First-principles data

At the PBEsol on HSE06 geometries level, F replacing O neighboring N replacing O (F_{O}–N_{O}) in monoclinic ZrO2 (charge -1, spin 1/2, on the O site with 4 Zr at a mean 2.21 Å and the O site with 3 Zr at a mean 2.09 Å, about C1 symmetry, nucleus: Zr with 6 O at 2.10 to 2.30 Å and 1 F at 2.18 Å, with the most spin) (remark: hardly checked against measurements for such a metal; much of the isotropic part may be the PAW potential's error; the isotropic part is numerically unsure by about 3 MHz; the orbital term is left out, and may be large; the isotropic part lacks core polarization) shows an isotropic ⁹¹Zr HFCC of 30.3 MHz.